DFT results

compound, space group, method, result
Ag8SbP2, C2/m, PBEsol, average volume per atom 18.0 Å³ per atom
Pt2Cu3, C2/m, r2SCAN, density of states within about 0.4 eV of the Fermi energy 0.564 states/eV per atom